First-principles data

* HfZrCN [P3m1]: PET-OMat-S (machine-learned potential) mean atomic volume 12 Å³/atom
* CaYAgAl [F-43m]: PBEsol mean density of states in a window of roughly ±0.2 eV centred on EF 0.580 states/eV per atom, mean Fermi velocity ⟨vF⟩ 5.040 10⁵ m/s, arithmetic mean of the Voigt and Reuss shear moduli 25.88 GPa, Young's modulus (Voigt–Reuss–Hill average) 67.42 GPa, elastic stiffness constant C11 72.03 GPa, elastic stiffness constant C12 49.41 GPa
* Ag3Cu [P-6m2], (11-20)-oriented surface, 5.6 Å film: LDA mean density of states in a window of roughly ±0.2 eV centred on EF 0.385 states/eV per atom
* Ag2SiTe3 [Cc]: MS0 calculated min. direct gap 0.534 eV
* Ba4ScNb3O12 [Im-3m], point defect V_{Ba}^×, 40-atom cell: HSE06 mean density of states in a window of roughly ±0.4 eV centred on EF 0.195 states/eV per atom
* Y3AlS [R-3m]: LDA mean density of states in a window of roughly ±0.4 eV centred on EF 0.596 states/eV per atom
* K2CaSn2S4 [C2/m]: HISS calculated VBM–CBM gap 1.9 eV
* BiAs3Te3 [Cm]: SG4 calculated VBM–CBM gap 0.0 eV
* WMo2VSe8 [Pmm2], point defect H_{i}^×, 24-atom cell: rVV10 mean density of states in a window of roughly ±0.4 eV centred on EF 0.279 states/eV per atom
* Y4Au3Zn [Pmm2]: r2SCAN+SOC mean density of states in a window of roughly ±0.4 eV centred on EF 0.729 states/eV per atom
* MgRuNiAl [F-43m], (110)-oriented surface, 8.4 Å film: SevenNet-l3i5 (machine-learned potential) specific surface energy 1.5 J/m2
* ZrNbNO3 [P21], (100)-oriented surface, 10.0 Å film: OFR2 (remark: doubtful: it includes the strain energy of another functional's geometry) specific surface energy 1.3 J/m2
* aluminum [P4132], (001)-oriented surface, 10.4 Å film: HSE06 (remark: doubtful: it includes the strain energy of another functional's geometry) specific surface energy 0.9 J/m2 [observed: Al (phase not stated): mean surface energy = 1.08 J/m² (at melting point)]
* ordered Al0.8Ga0.2P0.4As0.6 [Cm]: mBEEF harmonic average of the effective mass of holes over crystal directions 0.382 m₀
* Cs2Pt2NiSe4 [Fmmm], (110)-oriented surface, 8.5 Å film: PBEsol specific surface energy 0.8 J/m2
* YAuBi2 [P4/nmm], (100) surface, 9.2 Å film: PBEsol vacuum work function 3.9 eV
* MnIr2Al4 [R-3m]: HSE06 net spin moment 0.5 Bohr magnetons per atom
* Y3ScIn4 [P4/mmm]: HSE12s mean density of states in a window of roughly ±0.2 eV centred on EF 0.440 states/eV per atom
* HfNi2Si2 [P4/nmm]: r2SCAN cell length a 3.698 Å, unit cell dimension c 9.723 Å, D_calc 8.796 g cm⁻³, average nearest-neighbor distance ⟨dNN⟩ 2.358 Å, minimum distance between any two atoms 2.217 Å
* ScHfPd6 [P4/mmm], point defect Cu_{Pd} (next to 8 Pd and 4 Sc), 1 in 24: vdW-DF-C09 (remark: doubtful: it includes the strain energy of another functional's geometry) ΔE_sub 0.6 eV
* MgZr [P4/nmm], (001)-oriented surface, 9.5 Å film: PBEsol vacuum work function 3.7 eV
* TiGeTe6 [C2/m], 2D sheet, 2 layers: optB86b-vdW conduction band minimum below the vacuum level 4.6 eV
* ordered Sc0.25In0.75N [R3m], point defect As_{N} (site 2 of 4), 1 in 16: M08-SO calculated largest gap near EF 2.476 eV, calculated gap between the highest occupied and lowest unoccupied levels 2.476 eV
* PdAsS [P213], point defect Br_{S}, 1 in 8: mBEEF (remark: doubtful: it includes the strain energy of another functional's geometry) ΔE_sub 0.8 eV